Simulation summary

| compound | symmetry | theory | remark | near-Fermi-level density of states (DOS, window half-width ≈ 0.4 eV) [states/eV per atom] |
|---|---|---|---|---|
| ScSnO₂ (scandium tin oxide) | C2/m | r2SCAN meta-GGA | - | 0.112 |
| Rh-Cu-Au compound Rh₈CuAu | P4/m | DFT-LDA | - | 1.400 |
| Ta4CoSi | I422 | vdW-DF3-opt2 | - | 0.840 |
| Ti-Al compound TiAl₂ | P6₃/mmc | GGA-PBEsol | doubtful: the average over energy may be far from the value at the Fermi level itself, and can even change the other way | 0.505 |